Calculated properties

[DFT-LDA] (010) MgRuIn2 surface (No. 63), slab thickness = 10.5 Å: N(E) within ~0.2 eV of EF = 0.384 states/eV per atom